First-principles data

We ran DFT (PBEsol) on B2 barium telluride (-0.5% biaxial strain in the (001) plane) (remark: without LO-TO splitting) and found that its maximum zone-center phonon frequency (no LO-TO splitting) is 74 cm-1.

When monoclinic Rb2LaBiTe4 (P2/m, monoclinic) is calculated with HISS, the computed band gap E_g is 2.3 eV.